Computed values

crystal	method	d(La-P) to the leaving ligand in the reactant [Å]	total Wiberg-Mayer bond order to the leaving ligand	inverse compliance constant of the breaking bond [N/m]	Bader fragment charge of the leaving ligand before dissociation [e]	vertical electronic dissociation energy (unrelaxed fragments) [kJ mol⁻¹]
gas-phase reaction LaCp3(PH3) → LaCp3 + PH3	PBE0-D3(BJ)	3.077	0.41	40	0.04	61